* Sr3WO6 (strontium tungsten oxide) (Fm-3m, No. 225), pressurized to 3 GPa: PET-MAD-S 1.6 (machine-learned potential) volume per atom 14.9 Å3/atom
* NbMoTe4 (niobium molybdenum telluride) (Amm2, No. 38), under uniaxial strain of -1.6% in the [100] direction: rev-vdW-DF2 volume per atom 25.8 Å3/atom